When an ordered monolayer of the carboxylic acid C13H10O2 (R-COOH → RCOO* + ½ H2, R = biphenyl-4-yl) on bare Rh(111) substrate (surface density 4.02 molecules per nm², 2 in each cell) is calculated with r²SCAN+rVV10 on rev-vdW-DF2 geometries (remark: this kind of calculation missed its lab check; such changes were mostly too negative), the change in work function after coating (Δφ) is -1.71 eV.
We ran RPBE on Cu substituting for Sc at the coincidence interface of Al3Sc(111) with N-terminated WC-type TaN(0001) (one solute atom per 0.87 nm², matched at 1:4 surface cells, rotated by 0°, TaN strained by -1.6% and -1.6%) (remark: the same calculation in r2SCAN missed its lab check; an idealized interface, with no sites tried inside the TaN; the conductor would break within itself first; the fracture surfaces are metastable) and found that its Rice-Wang ΔW_sep per solute, solute retained on the cleaved TaN surface (< 0 embrittling) is 1.13 eV.
We ran r2SCAN meta-GGA on the Te primary knock-on atom (PKA) in Sb₂Te₃ (tetradymite, CN = 3 (Sb), 140-atom cell, T = 0 K, r2SCAN+rVV10 cell parameters, knock-on direction ≈3° off [0001] and 53° off the line to a bonded neighbour, straight path missing the Te atom 3.8 Å ahead by 2.3 Å, E_PKA = 11.9 eV, single trajectory) (remark: not checked against measurements) and found that its max. PE over trajectory frames (perfect lattice taken as zero) is 9.07 eV.
When the aqueous cleavage of the Sn-O bond of Sn(OH)3-OSn(OH)2CH3 (a cluster model of a tin-oxo resist) by H3PO4 (3 further explicit waters, etchant at 1 mol/L, an alternative to the lowest path found, a path on which the metal first binds the new group) is calculated with LC-ωPBE-D3(BJ)/SMD//B3LYP-D4 (remark: this method missed its lab check; rough, as a constrained structure stands in for a saddle; the metal has fewer neighbors than in many solids, so may react far more easily than its film; the metal may hold too few waters; ωB97M-V's barriers on metals are below measured ones; forms with a further bridge, which can be much lower, were left out), the maximum Gibbs energy rise from the reactants or any minimum to a later transition state at 25 °C is 43.2 kJ/mol.
When Si₃Ge (P-4m2) doped with tellurium to 3.8×10²⁰ cm⁻³ (3.12% of the germanium sites) (ordered alloy, periodic dopants in charge state q = 0, undoped lattice parameters from r2SCAN, w/o SOC) is calculated with HSE06 on r²SCAN geometries (remark: not checked against measurements), the energy of the electron valley a fraction 0.33 from Γ toward Z, referenced to the CBM, undoped host is 0.180 eV and the change on doping in the energy of the conduction valley at 0.33 of the way from Γ to Z relative to the band edge is 0.194 eV.
We ran LAK ΔSCF on r²SCAN geometries on an O atom (of a hydroxyl; neighbours Ga at 1.94 Å (which has 5 O), Ga at 2.02 Å (5 O); H at 0.974 Å; 0.97 Å from the defect) at interstitial H (charge +1; as a hydroxyl; nearest metals Ga at 2.4 Å, Ga at 2.5 Å, Ga at 2.9 Å, In at 3.0 Å and Ga at 3.1 Å) in amorphous oxide of In and Ga in the atomic ratio 1:5 (remark: a learned potential made the glass; includes a lasting rearrangement of the glass; without the cell's charged background, about 0.2 eV higher per unit of positive charge) and found that its O 1s BE shift vs. mean O BE of the defect-free film is 1.32 eV.
When the band of the antisymmetric deformation of CH3 bonded to C (mixed with the antisymmetric deformation of CH3 bonded to N; 3 modes per cell) at the reacting site before the step N-Hf(NH2)(NEtMe)2* + NH3 → N-Hf(NH2)2(NEtMe)* + HNEtMe (earlier: Hf(NEtMe)4 binds at N-H and loses NEtMe as HNEtMe, then NH3 replaces the grafted group's NEtMe with NH2, releasing HNEtMe) on β-Si3N4(0001) with 6.0 NH2 and 6.0 NH per nm² (1.5 nm² cell) is calculated with r²SCAN+rVV10 (remark: such values missed their lab check in r2SCAN+rVV10), the intensity-weighted harmonic frequency ΣI_iω_i/ΣI_i is 1473 1/cm and the harmonic band position after H → D exchange is 1058 1/cm.
We ran PBE0-D3(BJ)//ωB97X-D3(BJ) on the gas-phase dissociative ionization e⁻ + GeCl(NMe2)2 → GeCl(NMe2) + NMe2⁺ (rearranged) + 2 e⁻ (remark: not checked against measurements) and found that its thermodynamic threshold energy at 0 K is 6.81 eV.
When an O atom (bonded to 1 In, 1 Ga and 2 Zn; 2.78 Å from the defect) at an O vacancy (charge +2; the missing O was bonded to 2 Ga and 1 Zn; nearest metals Ga at 1.9 Å, Zn at 2.1 Å, Ga at 2.6 Å, Ga at 3.2 Å and Zn at 3.3 Å) in amorphous indium gallium zinc oxide with an atomic ratio of In:Ga:Zn = 1:3:2 is calculated with HSE06 on r²SCAN geometries (remark: such values missed their lab check; a learned potential made the glass), the oxygen-17 quadrupolar coupling C_Q is -4.30 MHz.
We ran LAK on r²SCAN geometries on an In atom (bonded to 6 O; 3.50 Å from the defect) at interstitial H (charge +1; as a hydroxyl; nearest metals In at 2.5 Å, In at 2.5 Å, In at 2.6 Å, In at 2.9 Å and Ga at 3.0 Å) in amorphous oxide of In and Ga in the atomic ratio 2:1 (remark: such values missed their lab check, which had only other elements; a learned potential made the glass) and found that its ¹¹⁵In C_Q is -240 MHz.
When the reaction cyclo[CCCH2CCHCHCHCH]* → CH2CCHCHCHCHCC* on Al/Cu-terminated θ-CuAl2(101) is calculated with optB88-vdW//rev-vdW-DF2 (remark: the same calculation in rev-vdW-DF2 missed its lab check), the forward activation barrier from the adsorbed reactant is 1.08 eV.
We ran r²SCAN+rVV10//rev-vdW-DF2 on CF₂C(OH)CHC(CF₃)OH* → CF₃C(O)CHC(CF₂)OH* + H* on Al/Cu-terminated η2-CuAl(001) (axes b < c < a) (remark: not checked against measurements) and found that its ΔE of reaction with adsorbates at infinite separation is -0.49 eV.
When adsorbed CH₂OH on Ru(101̄5) bearing 0.6 preadsorbed 4-isopropyltoluene (p-cymene) molecules per nm² (1.69 nm² cell, cymene: p-cymene) is calculated with rev-vdW-DF2 (remark: this method missed its lab check on clean surfaces; the search may have missed a lower arrangement of the layer), the formation energy relative to CH₄(g), H₂O(g) and H₂(g) is 0.35 eV.
We ran CCSD(T)//ωB97X-D3(BJ) on the gas-phase dissociative electron attachment e⁻ + C5Me5H → C10H15 (SMILES [CH2]C1=C(C)C(C)C(C)=C1C) + H⁻ (parent molecule: pentamethylcyclopentadiene) (remark: not checked against measurements) and found that its thermodynamic threshold energy at 0 K is 2.93 eV.
We ran r²SCAN ΔSCF on r²SCAN+rVV10 geometries on a surface Hf atom (bonded to 4 F and 4 O; 2.3 Å below the adsorbate-free surface's top heavy atom) beside intact adsorbed HF on fluorinated monoclinic HfO2(-111), with 18.3 F per nm² (coverage 0.76 per nm²) (remark: its lab check passed, but had no case like this; the surface is metastable, as it has a lower form; its calibration, in a metal, may not carry over; a bond of the surface opens; less sure for a transition metal in a compound) and found that its EB(Hf 4f7/2) (adsorbate-free surface E_vac = 0, calibrated to one experimental line) is 25.05 eV.
When an In atom (bonded to 5 O; 2.31 Å from the defect) at an O vacancy (charge +2; the missing O was bonded to 3 In and 1 Zn; nearest metals In at 2.2 Å, In at 2.3 Å, Zn at 2.7 Å, In at 2.7 Å and In at 3.4 Å) in amorphous oxide of In and Zn in the atomic ratio 5:1 is calculated with HSE06 on r²SCAN geometries (remark: such values missed their lab check, which had only other elements; a learned potential made the glass), the ¹¹⁵In C_Q is 129 MHz.
When Cu on Ta's site in amorphous TaB2 (mean over sites) is calculated with PBEsol on r²SCAN geometries (remark: not checked against measurements; a learned potential made the glass; some hops end in hardly any well; some hops differ from the host atom's; only 2 sites gave a value; sites were chosen for an easy hop of the host's atom), the vacancy-hop activation energy relative to Ta self-diffusion (migration barrier difference minus binding energy) is -1.99 eV.
We ran r²SCAN+rVV10 on the reaction O-H* + Co(EtCp)2 → O-Co(EtCp)* + EtCpH (first ligand exchange) on hydroxylated α-cristobalite SiO₂(101) with 4.9 single silanols per nm² (in-plane supercell area 1.63 nm²) (remark: its electronic state is in doubt) and found that its ΔE_ZPE of the overall reaction, from separated reactants to separated products is -0.01 eV.
We ran PBEsol ΔSCF on r²SCAN+rVV10 geometries on a C atom (in C6H18HfN3; bonded to 3 H and N; one of 6 alike) of the adsorbed product of the step C-H* + Hf(NMe2)4 → C-Hf(NMe2)3* + HNMe2 on diamond(111):H with one H bonded to every top-layer C (1.14 nm⁻² coverage) (remark: its lab check passed, but had no case like this; the product may have lower forms) and found that its EB(C 1s) (adsorbate-free surface E_vac = 0, calibrated to one experimental line) is 290.28 eV and its C 1s CLS relative to the substrate component is 1.91 eV.
We ran r2SCAN meta-GGA on Cd incorporated on the Mo sublattice in AlMo₃ (space group #223) and found that its Cd Bader charge is -0.43 e, its local magnetic moment on Cd is 0 μB, its relaxation volume is 5.7 Å^3, its nearest Cd–Mo separation is 2.62 angstrom and its nearest Cd–Al separation is 2.77 angstrom.
When the band of the Ga-O stretch of O bonded to Ga and Si (one mode per cell) at the reacting site after the step O-SiH2(NHtBu)* + H2O → O-SiH2(OH)* + tBuNH2 (earlier: SiH2(NHtBu)2 binds at O-H and loses NHtBu as tBuNH2) on amorphous InGaZnO₄ surface with 6.9 OH groups per nm² (1.2 nm² per periodic cell) is calculated with DFT (PBEsol) (remark: not checked against measurements; one small patch, and a learned potential made the glass; the product may have lower forms; rough, from few k-points), the infrared intensity per cell, sum of the two in-plane polarizations is 57 km/mol.
When F diffusing outward at the hexagonal MoSi₂(101̄1) surface with Si termination (9.8 F/nm² adlayer (7/cell), weakest-bound atom, 2.15–4.3 Å deep → subsurface ≤ 2.15 Å deep, most stable site of each range, rest on the surface) is calculated with RPBE + harmonic transition-state theory on rescaled rev-vdW-DF2 geometries and vibrations (remark: not checked against measurements; metastable, as a structure with a displaced host atom lies lower), the common logarithm of the first-order rate constant (s⁻¹) at 200 °C is 7.2, the common logarithm of the first-order rate constant (s⁻¹) at 300 °C is 8.2 and the common logarithm of the first-order rate constant (s⁻¹) at 400 °C is 8.9.
When the etch step NF3(g) → F (on 1 Ga) + NF2 (on 1 As) (NF3 breaking its N-F bond) on pristine GaAs(110) (A_cell = 1.35 nm²) is calculated with r²SCAN+rVV10 (remark: charges from the smooth valence density), the Bader effective charge of the reacting Ga atom at the reaction's saddle point is 0.77 e, the Bader effective charge of the reacting N atom at the reaction's saddle point is 0.85 e and the Bader effective charge of the reacting F atom at the reaction's saddle point is -0.41 e.
We ran r2SCAN meta-GGA on interstitial Ga in zinc-blende GaP (space group F-43m) (net spin 0 μB at charge +3 and 1 μB at charge +2) (remark: one charge would lose its carrier to a band; this method missed its lab check) and found that its ε(+3/+2) − Ev is -0.03 eV and its Ec − ε(+3/+2) is 1.88 eV.
We ran HSE06 on r²SCAN geometries on cubic SrTiO3 (Pm-3m) with Hf on 6.25% of the Ti sites (1.0×10²¹ cm⁻³) (periodic array of neutral dopants, at the undoped r2SCAN lattice, no spin-orbit coupling) (remark: not checked against measurements; forms that distort the whole host were lower) and found that its shift with doping of the lowest-lying state of the split conduction band minimum (CBM) is 0.046 eV, its spectral weight (split conduction band edge, lowest level) is 88 %, its shift with doping of the next-to-lowest level of the split conduction band minimum (CBM) is 0.298 eV and its CB-edge spectral weight in the 2nd-lowest split level is 10 %.
We ran r²SCAN with semicore states on a Zn atom (bonded to 4 O at 1.94 to 2.02 Å) in amorphous indium gallium zinc oxide with an atomic ratio of In:Ga:Zn = 3:1:1 (undefected host, quenched structure no. 5) (remark: such values missed their lab check; a learned potential made the glass) and found that its QCC C_Q for Zn-67 is 25.5 MHz.
We ran RPBE ΔSCF on r²SCAN+rVV10 geometries on a C atom (bonded to 3 H and C; one of 3 alike) of intact adsorbed tBuNH2 on clean NiSi(010) (Pnma setting, b the shortest axis) (0.89 nm⁻² coverage) (remark: not checked against measurements; the thin slab distorts; the surface is metastable, as it has a lower form) and found that its core-level C 1s binding-energy shift (relative to C bonded to 3 H and C in gaseous tBuNH2, after adding the adsorbate-free surface's work function) is -0.66 eV.
We ran RPBE//rev-vdW-DF2 on CH₄(ads) → CH₃(ads) + H(ads) on NbSi₂(101̄2) (Si termination, Si precoverage 15.6 nm⁻²) (slab cell with a surface area of 1.53 nm²) (remark: an adsorbed state may be short-lived; the layer has a lower arrangement that the search missed; the layer is metastable; the reactant is unbound in this method, so this means little) and found that its forward activation barrier from the adsorbed reactant is 1.99 eV.
When polar orthorhombic (Pca21) ZrO2 with Sn on 6.25% of the cation sites ((001) film at 0% biaxial strain, one quasi-random Zr30Sn2O64 cell, lowest unconstrained path found for polarization reversal in 32 formula units) is calculated with HSE06 on r²SCAN+rVV10 geometries, the calculated VBM–CBM gap (at the transition state) is 5.66 eV.
When a free-standing 2.33 nm thick (110) film of OsAl (space group Pm-3m) (11 atomic layers, 300 K, current along [001]) is calculated with r2SCAN meta-GGA (remark: not checked against measurements), the ballistic electrical conductance per unit width with a rigid -0.2 eV shift of the Fermi level is 35.7 G₀/nm, the ballistic electrical conductance per unit width with a rigid -0.1 eV shift of the Fermi level is 35.1 G₀/nm, the ballistic electrical conductance per unit width with a rigid +0.1 eV shift of the Fermi level is 33.1 G₀/nm and the ballistic electrical conductance per unit width with a rigid +0.2 eV shift of the Fermi level is 31.0 G₀/nm.
When polar orthorhombic (Pca21) Hf₀.₅Zr₀.₅O₂ with Y on 12.5% of the cation sites and Mo on 6.25% of the cation sites (σ = 0, Hf₁₃Zr₁₃Y₄Mo₂O₆₄ SQS (one configuration), homogeneous P reversal through P4_2/nmc) is calculated with r²SCAN+rVV10 (remark: the tetragonal structure is distorted), the cell volume per cation at the saddle point is 34.44 Å^3 and the calculated VBM–CBM gap (at the transition state) is 2.27 eV.
We ran r²SCAN+rVV10//rev-vdW-DF2 on Si3H8 adsorbed on Si-terminated MnP-type RhSi(011) (axes b < a < c) precovered with 4.4 PF3 per nm² (slab cell with a surface area of 1.58 nm²) (remark: the same calculation in rev-vdW-DF2 missed its lab check on clean surfaces; it may split as it lands; an adsorbed state may be short-lived; it binds differently on the clean surface) and found that its weakening of adsorption relative to the clean surface (positive if weaker) is 0.93 eV.